Calculated properties

| crystal | symmetry | case | theory | remark | result |
|---|---|---|---|---|---|
| ordered Hf0.5Zr0.5O2 | Pc | (N_O + Si_Hf) complex, polar orthorhombic phase, Hf and Zr in alternate (001) planes, charge +2, spin 1/2, on the O site with 2 Hf and 2 Zr at a mean 2.19 Å, about C1 symmetry, nucleus: Hf with 7 O at 2.09 to 2.24 Å, 3.5 Å from the atom with the most spin | r2SCAN on HSE06 geometries | the isotropic part lacks core polarization | isotropic component of the ¹⁷⁷Hf hyperfine tensor -5.12 MHz; dipolar ¹⁷⁷Hf hyperfine coupling constant T (A∥ = a_iso + 2T) -0.32 MHz |
| amorphous In-Ga oxide (In:Ga = 1:2) | - | In atom (bonded to 6 O; 3.87 Å from the defect) at an O vacancy (charge +2; the missing O was bonded to 3 In and 1 Ga; nearest metals Ga at 2.3 Å, In at 2.3 Å, In at 2.4 Å, In at 2.7 Å and Ga at 2.9 Å) | r²SCAN | such values missed their lab check, which had only other elements; a learned potential made the glass | ¹¹⁵In quadrupole coupling C_Q (eQV_zz/h) -212 MHz; quadrupolar asymmetry parameter ηQ 0.66 |
| (Ca, Hf) co-doped layered hexagonal AlN with 16.7% Ca and 16.7% Hf on the cation sites, layers held flat | - | epitaxially strained to the (0001) plane of the wurtzite phase at +3% biaxial strain, single Al32Ca8Hf8N48 SQS | r2SCAN+rVV10 | - | effective CN of Al 3.9; d_mean(Al), bond length 1.926 Å; effective CN of Ca 4.7; d_mean(Ca), bond length 2.240 Å; effective CN of Hf 4.5; d_mean(Hf), bond length 2.077 Å |
| α-cristobalite SiO2(101) with 2.4 OSiMe3 and 2.4 OH per nm² | - | one impact of a neutral 50 eV Ar atom, incident along the normal, on a line that passes 1.79 Å from H 0.4 Å above the top and 1.19 Å from H 0.1 Å below the top, slab at 0 K, depths below the host's highest atom, negative above it | r2SCAN molecular dynamics | one trajectory, not a mean | potential energy gained by the system at time 0.8 fs -0.02 eV; potential energy gained by the system at time 5 fs 0.08 eV; potential energy gained by the system at time 9.2 fs 0.60 eV; potential energy gained by the system at time 13.4 fs 2.05 eV; potential energy gained by the system at time 17.7 fs 3.49 eV; potential energy gained by the system at time 22 fs 3.47 eV |
| V_O in amorphous Ga-Sn-O (Ga:Sn = 1:1 at. ratio) | - | - | HSE06 (relaxed in HSE06) | a learned potential made the glass; not checked against measurements; the RPA puts such levels lower in energy; some of its traps are shallow in r2SCAN, and may ionise in a larger cell; at some sites another trap is over 1 eV lower | standard deviation of the ε(+2/0) transition level across defect sites 0.56 eV; σ of ε(+2/0) over sites, after any downhill hop at each charge 0.58 eV; σ of the (+2/0) transition level over sites, same site for both charge states 0.47 eV |
| Mo dopant at the coincidence-site-lattice interface between Rh(111) and two stacked graphene sheets | - | one solute in every 0.81 nm², 13:16 surface cells coincident, 13.9° twist, graphene lattice strained by -1.6% and -1.6% | RPBE+D4 | not checked against measurements; an idealized interface, with no sites tried inside the graphene; its dispersion energy is unsure; its electronic state is unsure | ΔE_seg for the most stable segregation site, bulk Rh substitutional reference (negative = attractive) -0.40 eV |
| InN (P63mc) with Si on 1.39% of the In sites (4.5×10²⁰ cm⁻³) | - | periodic array of neutral dopants, at the undoped r2SCAN lattice, no spin-orbit coupling | TASK on r2SCAN geometries | not checked against measurements | cell volume times rms matrix element of the dopant potential between conduction states separated by 0.37 Å⁻¹ and lying 0.90 eV from the band edge 17 eV Å³ |
| ligand redistribution Al(CH3)2Cl(g) + GeH4(g) → AlH(CH3)Cl(g) + GeH3CH3(g) | - | - | r2SCAN-D4//ωB97X-D3(BJ) | not checked against measurements | molar reaction enthalpy ΔrH at T = 298 K 23.8 kJ mol⁻¹ |
| a-InGaZnO (In:Ga:Zn = 1:3:6) | - | O atom (of those within 4 Å) whose 1s level changes most at interstitial H (charge -1) | LAK ΔSCF on r2SCAN geometries | not checked against measurements; a learned potential made the glass; without the cell's charged background, about 0.2 eV higher per unit of positive charge; some sites include a lasting rearrangement of the glass; most sites probably have a lower form | O 1s XPS binding-energy shift from the element's mean in the defect-free film (32-site average) -0.26 eV; O 1s core-level binding energy shift relative to the O average in the defect-free film (minimum over 32 sites) -0.99 eV; XPS binding-energy shift of O 1s from the oxygen average in the defect-free film (highest value among 32 sites) 0.79 eV; mean core-level binding-energy shift ΔEB of O 1s (5 sites bonded to 2 Ga and 1 Zn, zero at the O average of the defect-free film) -0.07 eV; mean core-level binding-energy shift ΔEB of O 1s (9 sites bonded to 1 Ga and 2 Zn, zero at the O average of the defect-free film) -0.47 eV; mean core-level binding-energy shift ΔEB of O 1s (7 sites bonded to 1 Ga and 3 Zn, zero at the O average of the defect-free film) 0.01 eV |
| first transition state in the aqueous cleavage of the Si-Si bond of SiH(OSiH3)2-SiH3 (a cluster model of silicon's native oxide) by OH⁻ with N(CH3)4⁺ | - | 3 further explicit waters, etchant at 1 mol/L, its parts already together, associative path; at this point: Si-O forms and H transfer | B3LYP-D4/C-PCM | - | Si–Si distance to the leaving group 2.338 Å; imaginary frequency (absolute value) 683 cm^-1; Si-O distance (forming bond) 2.623 Å; angle of the bond being formed to the leaving-group bond 74 ° |
| Si4O5N2 film on the Si(001) substrate | - | N atom (bonded to 3 Si at 1.72 to 1.77 Å; 3.3 Å from the defect's centre; 4.0 Å into the amorphous Si4O5N2 from the interface) at an N dangling bond (backed by two Si) with S in place of the N (charge 0; 4.0 Å into the amorphous Si4O5N2 from the interface) in a stack | r2SCAN ΔSCF on HSE06 geometries | atoms' shifts narrowly missed their lab check; one small model of the interface | N 1s core-level shift with respect to the mean binding energy in the interior of a-Si4O5N2 without the defect 0.01 eV |
| water-mediated scission of the Si-Si σ bond in SiH3-SiH3 in the aqueous phase (silicon cluster model) | - | without additional explicit water molecules, etchant 1 mol L⁻¹, direct path (no adduct) | DLPNO-CCSD(T)/CBS//B3LYP-D4 plus ωB97M-V/SMD solvation | this method missed its lab check | Gibbs free energy barrier at 25 °C (largest rise from the reactants or any preceding minimum) 186.3 kJ mol⁻¹; log10 k (Eyring, per bond, k in s⁻¹, 25 °C, pure water) -19.8 |
| bare cubic TaN(100), distorted | - | C atom (bonded to N and 5 Ta of the surface) of reacted CF (split into C (on N and Ta) and F (on Ta)), coverage 0.65 per nm² | PBEsol ΔSCF on r2SCAN+rVV10 geometries | not checked against measurements; the thin slab distorts; the surface is metastable, as it has a lower form; the slab is probably too thin, so it may be 0.4 eV off; other products may be lower | EB(C 1s) + Φ(adsorbate-free surface) − EB(C 1s of C bonded to 4 H in gas-phase CH4) -2.96 eV |
| amorphous In-Ga-Zn oxide (In:Ga:Zn = 3:1:1) | - | O atom (of a hydroxyl; neighbours Zn at 1.94 Å (which has 4 O), In at 2.29 Å (5 O), In at 2.33 Å (6 O); H at 0.969 Å; 0.97 Å from the defect) at interstitial H (charge +1; as a hydroxyl; nearest metals Zn at 2.3 Å, Zn at 2.5 Å, In at 2.6 Å, In at 2.8 Å and In at 2.8 Å), 1 eV broadening, energy scale calibrated to ZnO's measured peak | r2SCAN with half a core hole | not checked against measurements; a learned potential made the glass; includes a lasting rearrangement of the glass | O K-edge absorption intensity at the top of peak 1 of 3 (as a cross section) 1.06 Mb; maximum cross-section σ_max of O K-edge absorption peak 2 of 3 1.04 Mb; O K-edge absorption cross section at the 3rd of 3 peaks 0.68 Mb |
| amorphous phase of MgSiO3 | - | one He atom, at one cell's bottleneck, in a ring of 2 Mg, 3 Si and 5 O atoms, centred 1.82 Å from the nearest atom of the undisturbed glass, closest contact He to Mg 1.88 Å | transition-state theory on r2SCAN+rVV10 | not checked against measurements; a learned potential made the glass; uncertain by an order of magnitude or more; a real film may be far more permeable | log10 P at 25 °C for that cell (dilute-gas permeability P in mol/(m·s·Pa)) -27.0; log10 P at 200 °C for that cell (dilute-gas permeability P in mol/(m·s·Pa)) -22.0; log10 P at 400 °C for that cell (dilute-gas permeability P in mol/(m·s·Pa)) -19.4; log10 P at 900 °C for that cell (dilute-gas permeability P in mol/(m·s·Pa)) -16.9 |
| the aqueous cleavage of the Si-O bond of SiF3-OSiH3 (a cluster model of SiO2) by OH⁻ | - | 6 further explicit waters, etchant at 1 mol/L, associative path | LC-ωPBE-D3(BJ)/SMD//B3LYP-D4 | this method missed its lab check; no saddle was found, so a constrained structure stands in for it | G_rel of the Si–O bond-forming, H-transfer transition state TS1 (25 °C, zero at separated reactants) 32.5 kJ mol⁻¹ |